Within HISS, the (101) surface of Pd4NiIn5 in P4/mmm (12.6 Å film) is found to have a density of states within about 0.2 eV of the Fermi level of 0.297 states/eV per atom.
A (110) film of PtAuGa2 (about 9 Å thick, orientation given in the ordered crystal's axes, with indium in place of the outermost gallium) was studied in HSEsol (remark: doubtful), where its density of states within about 0.2 eV of the Fermi level equals 0.410 states/eV per atom.
Within MACE-MPA-0 (machine-learned potential), rhombohedral La2Pd6P in R-3m, no. 166 (remark: without LO-TO splitting) is found to have a highest zone-center phonon frequency of 324 cm-1.
Within HISS, a (11-20)-oriented surface of rhombohedral Ge5Si4C in R3m, no. 160 (3.8 Å thin film) is found to have an ionization energy of 5.00 eV.
Al substituting for W in WP2 in Cmc21 (1 in 12) was studied in TM, where its density of states within about 0.4 eV of the Fermi level equals 0.222 states/eV per atom.
Within GGA-PBEsol, a (100) film of Rh2AgSn2 (about 11 Å thick, orientation given in the ordered crystal's axes, with palladium in place of the outermost rhodium) is found to have a work function of 4.78 eV.
Within HSE, a (100)-oriented surface of tetragonal Ir3RhAl4 in I4/mmm, no. 139 (4.2 Å thin film) is found to have a density of states within about 0.2 eV of the Fermi level of 0.475 states/eV per atom.
The (10-10) surface of PdNi3 in R-3m (3.7 Å film) was studied in GGA-PBEsol, where its mean distance to the nearest neighbour equals 2.400 Å, its distance between the film's outermost nuclei equals 2.883 Å and its shortest distance between two atoms equals 2.336 Å.
monoclinic Cs2LiAgTiTe4 in P2, no. 3 was studied in r²SCAN (remark: doubtful: it includes the strain energy of another functional's geometry), where its energy of mixing from Cs2Li2TiTe4 and Cs2Ag2TiTe4 in the C222 structure equals 1.468 meV/atom.
Within rev-vdW-DF2, orthorhombic AlSI in Pmn2_1, no. 31 is found to have a calculated band gap of 1.32 eV.
A (110)-oriented surface of tetragonal Fe5Co4Ni in P4/m, no. 83 (8.8 Å thin film) was studied in HSE, where its work function equals 4.02 eV.
Within r²SCAN, trigonal In2Al4P3Sb3 in P3m1, no. 156 is found to have a calculated gap between filled and empty levels of 0.041 eV.